| compound | symmetry | case | theory | remark | result |
|---|---|---|---|---|---|
| BiLi3S4 | I-42m | - | r2SCAN | - | theoretical density 3.311 g/cm^3; lattice constant a 5.694 Å; unit cell dimension c 11.08 Å |
| BaGeZn | P63/mmc | in the CaZnGe lattice | r2SCAN | - | density of electronic states g(E) within roughly 0.2 eV on either side of the Fermi level 0.118 states/eV per atom |
| N5Ta3Ti2 | P-6m2 | - | r2SCAN | doubtful | cell volume per atom 10.4 Å³ per atom |
| BaCrNiAs2 | I-4m2 | +2.4% biaxial strain in the (100) plane | r2SCAN | doubtful | unit cell dimension c 13.54 Å; theoretical density 6.051 g/cm^3; mean nearest-neighbour (NN) spacing 2.635 Å; shortest As–neighbor distance in the first coordination shell 2.425 Å; first-shell As bond distance (max.) 2.462 Å; (100) out-of-plane strain -1.233 % |
| AuPtRuTi | Pmmm | - | r2SCAN | - | theoretical density 14.89 g/cm^3; mean nearest-neighbour (NN) spacing 2.727 Å; lattice constant a 3.786 Å; cell length b 3.926 Å; unit cell dimension c 4.061 Å; mean Au-site bond distance (CN = 12) 2.776 Å |
| ScGaAl2N4 | Pmm2 | - | r2SCAN+SOC | - | formation energy -1.37 eV/atom |
| YNaSTe | R3m | on the lattice of YInSTe | r2SCAN | - | lowest q = 0 optical phonon frequency ν_opt (minus sign if imaginary) 62.38 cm^-1 |
| indium monotelluride | Fm-3m | strained +3% in shear between [001] and [110] | r2SCAN | - | mean nearest-neighbour (NN) spacing 3.115 Å; shortest Te–neighbor distance in the first coordination shell 3.115 Å; first-shell Te bond distance (max.) 3.115 Å |
| Cl6FeIn | P-1 | - | r2SCAN+rVV10 | - | magnetic moment per atom 0.00 μB per atom |
| CaHg2Te5Zn2 | R3m | - | PBE0-1/3 | - | calculated minimum direct band gap 2.150 eV |
| elpasolite Cs2KAlF6 | Fm-3m | - | PET-OMAD-S (machine-learned potential) | - | Hill shear modulus 20.05 GPa; E_Hill 51.41 GPa; elastic stiffness coefficient c11 71.59 GPa; elastic stiffness coefficient c12 23.20 GPa; elastic stiffness coefficient c44 17.68 GPa; ν (Hill average) 0.282 |
| ilmenite-type zinc metagermanate | - | (0001) biaxial strain, ε = +2.4% | r2SCAN | - | static dielectric constant 16.0 |
| HfInRu2 | Immm | - | r2SCAN+SOC | - | cell volume per atom 16.5 Å³ per atom |
| BeCdGe2P4 | I-4 | - | PBEsol | - | Debye temperature from elastic constants 417.8 K |
| ClCs2I5 | R-3m | - | LDA | - | electron effective mass m* 2.09 m_0 |
| InLaS2 | R3m | - | PET-OMAD-S (machine-learned potential) | without LO-TO splitting | maximum zone-center phonon frequency (no LO-TO splitting) 239 cm^-1 |